First-principles data

HISS predicts that oxygen vacancy with 2 incorporated hydrogen atoms near the interface of amorphous HfO2 on amorphous SiO2 (0.8 angstroms inside the SiO2 (amorphous) from interface 1) (remark: one site in one model; a nearby site is lower; a lower state of another sort isn't counted; the passivant doesn't stay bonded at the defect; an unsure charge correction; not checked against measurements) has an Eb relative to 2 free H atoms (positive if bound), EF at the VBM of a-HfO2 of 10.96 eV.

r2SCAN meta-GGA predicts that a regular Si-Si bond decorated with 2 H near the Si(001)/Si4O5N2 interface (0.1 angstroms inside the Si4O5N2 (amorphous) from interface 2) (remark: one site in one model; a lower state of another sort isn't counted; not checked against measurements) has an energy released on binding 2 free H atoms at constant charge 0 of 4.14 eV, a binding energy relative to 2 atomic H (positive if bound), EF = 0 at the Si VBM of 4.14 eV, a binding energy of 2 H atoms with respect to free atoms, positive for bound, Fermi level at the middle of the Si band gap of 4.14 eV and a dissociation energy into 2 free H atoms, Fermi level at the CBM of Si of 4.14 eV.